Calculated properties

Within r2SCAN with spin–orbit coupling, electrons in Mg$_{5}$Se$_{4}$S (Immm, #71) is found to have a thermopower at 900 K for a doping level of 1e+18 cm⁻³ of -584 μV K⁻¹, a thermopower at 900 K for a doping level of 1e+19 cm⁻³ of -386 μV K⁻¹, a thermopower at 900 K for a doping level of 1e+20 cm⁻³ of -197 μV K⁻¹ and a thermopower at 900 K for a doping level of 1e+21 cm⁻³ of -68 μV K⁻¹.
GaRbH$_{2}$AsO$_{4}$F$_{3}$ (C2/c, #15) was studied in HSE06, where its electronic dielectric constant equals 2.25, its optical refractive index equals 1.50, its birefringence Δn equals 0.054, its reflectivity below the band gap equals 0.040 and its clamped-ion polarisability equals 11.3 Å³ per formula unit.